Simulation summary

Q: What does r²SCAN on HSE06 geometries give for a C–Si defect pair (C_N–Si_B) in h-BN (P6₃/mmc) (at the measured lattice, charge +1, spin 1/2, about Cs symmetry, nucleus: B with 2 N at 1.43 to 1.44 Å and 1 C at 1.51 Å, 1.51 Å from the atom with the most spin, mean of 2 alike) (remark: in a test radical the isotropic part was over 25% off the all-electron value)?
A: The isotropic ¹¹B hyperfine coupling constant is -22.4 MHz and the A_dip(¹¹B) (A∥ = A_iso + 2A_dip) is 2.29 MHz.